formula; space group; case; method; remark; result
ordered Na0.5Li0.5Ga4; #12; (010) surface plane, 4.2 Å thin film; r2SCAN+D3(BJ)-ATM; doubtful; density of states N(E) averaged over approximately E_F ± 0.2 eV 0.163 states/eV per atom
InCu3O2; #166; -; WC; doubtful; density of states N(E) averaged over approximately E_F ± 0.2 eV 0.079 states/eV per atom
Hf2CN; #59; (010) surface plane, 4.6 Å thin film; DFT-r2SCAN; -; density of states N(E) averaged over approximately E_F ± 0.2 eV 0.334 states/eV per atom
PdNi3; #47; -; DFT-PBEsol; -; "density of states N(E) averaged over approximately E_F ± 0.2 eV 1.643 states/eV per atom; mean Fermi velocity ⟨v_F⟩ 2.254 10⁵ m/s; spin polarisation near the Fermi level -79.42 %; Hill-averaged shear modulus G_H 87.71 GPa; Young's modulus (Voigt–Reuss–Hill average) 231.8 GPa; maximum atom-resolved spin moment 0.709 Bohr magnetons"
titanium monosilicide; #65; (010) surface plane, 10.3 Å thin film; DFT-PBE; -; density of states N(E) averaged over approximately E_F ± 0.2 eV 0.712 states/eV per atom
WMoSi4; Cmmm; -; rSCAN; -; density of states N(E) averaged over approximately E_F ± 0.2 eV 0.070 states/eV per atom
ordered Ta0.8Nb0.2C; -; (100)-oriented film, approx. thickness: 9 Å, orientation: {211} (parent cubic basis); DFT-r2SCAN; -; density of states N(E) averaged over approximately E_F ± 0.2 eV 0.256 states/eV per atom
CoNiGeSi; P21/m; (001) surface, 11.7 Å film; DFT-PBEsol; -; density of states N(E) averaged over approximately E_F ± 0.2 eV 0.610 states/eV per atom